Computed values

Compound & Case & Method & Remark & Result \\
\hline
Mg_n (n = 6) on O-precovered Ru(0001) (¼ ML O in hcp hollows, 2×2 periodicity) & lowest form found, unreacted with the surface & GGA-PBEsol & the same calculation in r2SCAN+rVV10 missed its lab check; a larger cell may hold a lower, longer shape; rests on an intact structure that is metastable against reacting with the surface & Eb = [n E_adatom/slab − E_cluster/slab − (n − 1) E_slab]/n -0.05 eV; E_detach (one atom to an isolated adatom) -0.02 eV; ΔE per atom relative to bulk metal -0.59 eV; Eb = (E_slab + n E_atom − E_cluster/slab)/n 2.31 eV; ΔE of fission into supported clusters of size 4 and 2 -0.15 eV; ΔE of fission into supported clusters of size 3 and 3 -0.09 eV \\
2-atom Bi cluster adsorbed on Si(111) whose top Si atoms each carry one CH3 & lowest form found, unreacted with the surface & rev-vdW-DF2 & the same calculation in r2SCAN+rVV10 missed its lab check & Eb = [n E_adatom/slab − E_cluster/slab − (n − 1) E_slab]/n 1.44 eV; E_detach (one atom to an isolated adatom) 2.88 eV; Eb = (E_slab + n E_atom − E_cluster/slab)/n 1.60 eV \\
In2 cluster adsorbed on clean RuAl(110) & lowest form found, unreacted with the surface & RPBE & the same calculation in r2SCAN+rVV10 missed its lab check & Eb = [n E_adatom/slab − E_cluster/slab − (n − 1) E_slab]/n 0.00 eV; E_detach (one atom to an isolated adatom) 0.01 eV; Eb = (E_slab + n E_atom − E_cluster/slab)/n 2.71 eV \\
Zn6 cluster adsorbed on clean GaAs(110) & lowest form found, unreacted with the surface & HSE06+D3(BJ)//r²SCAN+rVV10 & the same calculation in r2SCAN+rVV10 missed its lab check; the flat form isn't level & Eb = [n E_adatom/slab − E_cluster/slab − (n − 1) E_slab]/n 0.06 eV; Eb = (E_slab + n E_atom − E_cluster/slab)/n 1.05 eV; ΔE of fission into supported clusters of size 4 and 2 0.53 eV \\
a 2-atom Mg cluster on Ti(0001) & lowest form found, unreacted with the surface & RPBE & the same calculation in r2SCAN+rVV10 missed its lab check; the slab's magnetism may be an artefact & Eb = [n E_adatom/slab − E_cluster/slab − (n − 1) E_slab]/n -0.02 eV; E_detach (one atom to an isolated adatom) -0.05 eV; ΔE per atom relative to bulk metal -0.28 eV; Eb = (E_slab + n E_atom − E_cluster/slab)/n 1.61 eV \\